MoO(OH) [I4/m]
functional: r2SCAN+U
bulk modulus: 58 GPa

Cu2InS3 [Cc]
functional: r2SCAN meta-GGA
bulk modulus: 77 GPa

Mg4Ir7Ge6 [Im-3m]
functional: r2SCAN meta-GGA
bulk modulus: 178 GPa

Sr2SmNbO6 [P21/c]
functional: r2SCAN meta-GGA
bulk modulus: 143 GPa

Fe3CrV4O16 [C2]
functional: r2SCAN+U
bulk modulus: 151 GPa

CrTiO5 [Pnma]
functional: r2SCAN meta-GGA
bulk modulus: 41 GPa

Tl(IO3)(SeO4) [P-1]
functional: r2SCAN+rVV10
bulk modulus: 27 GPa

LiAl5As4S2 [Pmc2_1]
functional: r2SCAN+rVV10
bulk modulus: 64 GPa

Lu4Sc11O21 [P-1]
functional: DFT (PBEsol)
bulk modulus: 187 GPa

Co2GeAs [Pmn2_1]
functional: r2SCAN meta-GGA
bulk modulus: 175 GPa

Sr2Sb [I4/mmm]
functional: r2SCAN+rVV10
bulk modulus: 31 GPa

Ti3TaO3N [Amm2]
functional: r2SCAN meta-GGA
bulk modulus: 246 GPa

Pt2GaGe3 [Pn-3m]
functional: r2SCAN meta-GGA
bulk modulus: 128 GPa

Hf3Co8Ni4 [Fm-3m]
functional: r2SCAN meta-GGA
bulk modulus: 185 GPa

Ti3SnN2 [P6_3/mmc]
functional: r2SCAN meta-GGA
bulk modulus: 182 GPa

LuNiSn [Pnma]
functional: r2SCAN meta-GGA
bulk modulus: 105 GPa

SrV2F12 [P21]
functional: r2SCAN+U+rVV10
bulk modulus: 18 GPa

KSr2YPtZn3 [P3m1]
functional: r2SCAN+rVV10
bulk modulus: 22 GPa

TlCo3S5 [C2/m]
functional: r2SCAN meta-GGA
bulk modulus: 76 GPa

V4RuAu2 [I4/mmm]
functional: r2SCAN meta-GGA
bulk modulus: 185 GPa

Ti2InN MAX phase
functional: r2SCAN meta-GGA
bulk modulus: 151 GPa

KVO2(OH)2 [P21]
functional: r2SCAN meta-GGA
bulk modulus: 19 GPa

Rb15Ga(BF4)Br9Cl6 [R3m]
functional: r2SCAN+rVV10
bulk modulus: 16 GPa

NaHf4Sn2B6 [P-3m1]
functional: r2SCAN meta-GGA
bulk modulus: 136 GPa

Ti7Rh10Ga3 [P4/mmm]
functional: r2SCAN meta-GGA
bulk modulus: 212 GPa

Cu2Ta4O11 [P-1]
functional: r2SCAN meta-GGA
bulk modulus: 192 GPa

HfZr3Ti5 [P-6m2]
functional: r2SCAN meta-GGA
bulk modulus: 97 GPa

NiW4S8 [P-3m1]
functional: r2SCAN meta-GGA
bulk modulus: 52 GPa

Sr2TaO3N [Immm]
functional: r2SCAN meta-GGA
bulk modulus: 148 GPa

10H-SiC [P3m1]
functional: r2SCAN+rVV10
bulk modulus: 230 GPa
experiment: SiC (phase not stated): bulk modulus = 234 GPa

LaAg2AlS4 [I222]
functional: r2SCAN meta-GGA
bulk modulus: 58 GPa

Ga2Ge2SeS [R3m]
functional: r2SCAN+rVV10
bulk modulus: 40 GPa